{"formula": "In2GaAl3SbAs5", "sg": "Cm", "xc": "PBEsol", "electron effective mass [m₀]": 0.05}
{"formula": "Zn2SnSiN4", "sg": "Pc", "xc": "r2SCAN", "electron effective mass [m₀]": 0.22}